Calculated properties

Cs2CaCl2I2 (space group I4/mmm) was studied in r²SCAN, where its cell parameter a equals 5.486 Å, its lattice constant c equals 19.16 Å, its density equals 3.633 g cm⁻³, its mean nearest-neighbor separation equals 3.138 Å, its d_min(Cs–first shell) equals 3.733 Å and its longest Cs–X distance (X = first-shell neighbor) equals 3.926 Å. BaYCuSe3 (space group Cmcm) was studied in r²SCAN, where its cell parameter a equals 4.168 Å, its b-axis lattice constant equals 14.03 Å, its lattice constant c equals 10.65 Å, its density equals 5.618 g cm⁻³, its mean nearest-neighbor separation equals 2.660 Å and its d_min(Se–first shell) equals 2.453 Å.